Ga$_{2}$In$_{2}$SSe$_{3}$ (space group Pm, No. 6), freestanding sheet, 1 layer
functional: rev-vdW-DF2
remark: doubtful
ionization potential (IP): 6.2 eV

wurtzite MgS (space group P63mc), (11-20) surface, 6.0 Å film
functional: PBEsol
ionization potential (IP): 6.2 eV

BaAuSbSe3 (space group P21/m), (010) surface, 6.1 Å film
functional: r²SCAN+SOC
ionization potential (IP): 4.8 eV

SiBiTe$_{3}$, freestanding sheet
functional: sX-LDA
ionization potential (IP): 5.8 eV

ZrI2, sheet
functional: PBEsol
ionization potential (IP): 4.1 eV

SrAgBiSe3 (space group P21/m), (010) surface, 10.4 Å film
functional: r²SCAN+D3(BJ)
ionization potential (IP): 5.6 eV

(11-20)-oriented AlGa$_{3}$As$_{3}$Sb surface (space group R3m, No. 160), 8.2 Å film
functional: HSE06
ionization potential (IP): 5.3 eV

Ti$_{2}$La$_{3}$N$_{6}$, thin film exposing the (101) face, about 8 Å thick (on the ordered crystal's own axes), with V for the outermost Ti
functional: HISS
ionization potential (IP): 4.8 eV